Calculated properties

We ran DFT-r2SCAN on rhombohedral AlCo₄Mn₂Si [R3̄m] and found that its net magnetization is 1.13 Bohr magnetons per atom.
We ran r²SCAN+U on Ag3Cu8AuO6 [P-1] and found that its net magnetization is 0.00 Bohr magnetons per atom.
We ran DFT-r2SCAN on hexagonal CRe₈W [P6̄m2] and found that its net magnetization is 0.00 Bohr magnetons per atom.
We ran DFT-r2SCAN on orthorhombic K₂MgSb [Cmcm] (remark: the magnetic order is undecided) and found that its net magnetization is 0.24 Bohr magnetons per atom.
We ran optB86b-vdW on rhombohedral BiInS₂ [R3̄m] and found that its net magnetization is 0.00 Bohr magnetons per atom.
When Mg6Zn2NiO9 [P-3m1] is calculated with DFT-r2SCAN, the net magnetization is 0.00 Bohr magnetons per atom.
We ran revTPSS on trigonal C₂NSc₂Ta [P3̄m1] and found that its net magnetization is 0.00 Bohr magnetons per atom.
When rhombohedral Ni₃O₁₄PbY₄ [R3̄m] is calculated with r²SCAN+U, the net magnetization is 0.00 Bohr magnetons per atom.
When Pt2OS [P-4m2] is calculated with DFT-r2SCAN, the net magnetization is 0.00 Bohr magnetons per atom.
When monoclinic Cu₄SrZn₂ [P2₁/c] is calculated with DFT-r2SCAN, the net magnetization is 0.00 Bohr magnetons per atom.
We ran DFT-HSE06 on trigonal Ga₇InN₈ [P3m1] and found that its net magnetization is 0.00 Bohr magnetons per atom.
When rhombohedral Cu₂Nd₁₄P₆S₇ [R3̄m] is calculated with DFT-r2SCAN (remark: 4f moments left out), the net magnetization is 0.00 Bohr magnetons per atom.